Computed values

formula & space group & case & theory & remark & result \\
\hline
rhombohedral CaGe$_2$As$_2$ & R$\bar{3}$m, no. 166 & two-dimensional crystal, 2 ML & DFT (r2SCAN) & - & E$_{vac}$ − E$_{VBM}$ 3.96 eV \\
tetragonal Rb$_2$SrCaAs$_2$ & P$\bar{4}$m2, no. 115 & S$_{As}$, substitution level 1/8 & hybrid DFT (HSE06) & - & computed largest gap near E$_F$ 1.351 eV; computed electronic gap between occupied and empty levels 0.000 eV \\
delafossite copper indium oxide & R$\bar{3}$m, no. 166 & Mn$_{In}$, substitution level 1/7 & optB88-vdW & - & net spin magnetic moment per cell 3.926 μB; largest on-site spin moment 3.627 μB \\
hexagonal Co$_5$Cu (11$\bar{2}$0) surface & P$\bar{6}$m2, no. 187 & 3.7 Å thin film & DFT (PBEsol) & - & specific surface energy 2.80 J/m^2 \\
orthorhombic lanthanum copper oxide & - & Pb$_{La}$, substitution level 1/8 & DFT (r2SCAN) & doubtful: the average over energy may be far from the value at the Fermi level itself, and can even change the other way & density of electronic states g(E) within roughly 0.4 eV on either side of the Fermi level 0.150 states/eV per atom \\
orthorhombic Al$_2$GaP$_2$As (010) surface & Imm2, no. 44 & 5.9 Å thin film & SevenNet-0+D3(BJ) (machine-learned potential) & - & specific surface energy 1.00 J/m^2 \\
HfPt$_2$S$_3$Se$_3$ & - & two-dimensional crystal & DFT (r2SCAN) & doubtful & E$_{vac}$ − E$_{VBM}$ 5.85 eV \\
rhombohedral KCa$_2$O$_6$I & R3, no. 146 & Ca$_{I}$[0], 40 atoms per supercell & hybrid DFT (HSE06) & - & computed electronic gap between occupied and empty levels 0.533 eV; net spin magnetic moment per cell 5 μB; largest on-site spin moment 1.014 μB \\
hexagonal Sc$_2$HfZn$_6$ & P6/mmm, no. 191 & Sc$_{Zn}$[0], 27 atoms per supercell & hybrid DFT (HSE06) & - & density of electronic states g(E) within roughly 0.4 eV on either side of the Fermi level 0.438 states/eV per atom \\
LaLuCu2O2Se2 & P4mm & Sb substituting for Se (site 2 of 2), 1 in 8 & DFT (r2SCAN) & - & lattice parameter along the a axis 3.944 Å; c lattice constant 8.891 Å; average of the 4 shortest interatomic distances from the doping site 2.558 Å; relative variation of the volume per atom 1.899 % \\
rhombohedral In$_3$Ga$_2$P$_2$Sb$_3$ (11$\bar{2}$0) surface & R3m, no. 160 & 8.6 Å thin film & DFT-LDA & doubtful: it includes the strain energy of another functional's geometry & specific surface energy 0.53 J/m^2 \\
Ru2Cu3Pt5Al4 & Amm2 & - & r2SCAN+SOC & - & density of electronic states g(E) within roughly 0.4 eV on either side of the Fermi level 0.629 states/eV per atom \\
monoclinic Sn$_2$Ge$_2$S$_3$Se$_5$ & Pm, no. 6 & two-dimensional crystal, 3 ML & rVV10 & doubtful: the gap is so narrow that the bands may be crossed or inverted & computed E$_g$^dir 0.140 eV \\
monoclinic SrZnCdGa$_2$ & C2, no. 5 & - & DFT (r2SCAN) & - & lattice parameter along the a axis 6.232 Å; b-axis length 11.26 Å; c lattice constant 4.427 Å; density ρ 6.172 g/cm³; mean distance to the closest neighbouring atom 2.745 Å; average distance d$_{avg}$ from Cd to the 4 nearest atoms 2.699 Å \\
rhombohedral ScCrAs$_2$ (11$\bar{2}$0) surface & R$\bar{3}$m, no. 166 & 3.8 Å thin film & mBEEF & - & work function 4.54 eV \\
orthorhombic Au$_5$Ag$_6$Sn & Immm, no. 71 & - & PET-MAD-S 1.6 (machine-learned potential) & - & modulus of rigidity (Hill average) 21.72 GPa; Young's modulus E in the Hill approximation 60.75 GPa; Poisson's ratio ν$_H$ in the Hill approximation 0.399; longitudinal sound velocity v$_l$ (polycrystalline) 3.095 km s⁻¹; transverse acoustic velocity v$_T$ in polycrystalline form 1.271 km s⁻¹; Debye temperature derived from elastic moduli 163.4 K \\
tetragonal Ni$_6$Zn$_2$C & P4/mmm, no. 123 & - & hybrid DFT (HSE06) & doubtful: the average over energy may be far from the value at the Fermi level itself, and can even change the other way & density of electronic states g(E) within roughly 0.4 eV on either side of the Fermi level 0.257 states/eV per atom \\
PtCu$_4$ & - & (001)-oriented film, thickness of about 7 Å, with substitution of the outermost Cu by Ag & HSEsol & - & work function 4.77 eV \\
MnPt3 & P63/mmc & (0001) surface, 6.7 Å film & DFT (r2SCAN) & - & work function 5.17 eV \\
PbI2 & P3m1 & sheet, 4 layers & hybrid DFT (HSE06) & - & electron affinity χ 3.66 eV \\
trigonal Ba$_3$CaFe$_2$O$_9$ & P$\bar{3}$m1, no. 164 & - & hybrid DFT (HSE06) & - & computed largest gap near E$_F$ 1.917 eV; computed electronic gap between occupied and empty levels 1.917 eV; largest on-site spin moment 2.736 μB \\
PdNi2AuIn6 & Pm & - & DFT (r2SCAN) & - & average distance d$_{avg}$ from Ni to the 11 nearest atoms 2.838 Å \\
tetragonal Ta$_3$Pd$_2$ & I4/mmm, no. 139 & V$_{Ta}$[0] (next to 2 Pd and 12 Ta), 25 atoms per supercell & DFT (PBEsol) & - & density of electronic states g(E) within roughly 0.4 eV on either side of the Fermi level 0.750 states/eV per atom \\
tetragonal Sr$_2$MgPd$_4$Si$_3$ & P$\bar{4}$m2, no. 115 & Si$_{Pd}$[0] (site 1 of 3), 40 atoms per supercell & hybrid DFT (HSE06) & - & density of electronic states g(E) within roughly 0.4 eV on either side of the Fermi level 0.383 states/eV per atom \\